Task: estimate the HSE06 result for Mn incorporated on the Ti sublattice (MnTi) in Ta2 Ti1 W5 (space group I4/mmm) (on 1 of 4 sublattice sites).
Answer: density of states N(E) averaged over approximately E_F ± 0.4 eV 0.579 states/eV per atom

Q: What does PBEsol give for Ag3 Ba2 Pd1 Sb4 (space group P-4m2) (remark: doubtful)?
A: The density of states N(E) averaged over approximately E_F ± 0.4 eV is 0.376 states/eV per atom.